Formula & Symmetry & Theory & Remark & Enthalpy of mixing ΔH$_{mix}$ from the C2/m end members Ba$_{2}$SrIn$_{2}$As$_{4}$ and Ba$_{2}$SrIn$_{2}$P$_{4}$ [meV atom⁻¹] \\
\hline
Ba$_{2}$SrIn$_{2}$AsP$_{3}$ & Cm & rev-vdW-DF2 & doubtful: it includes the strain energy of another functional's geometry & 5.633 \\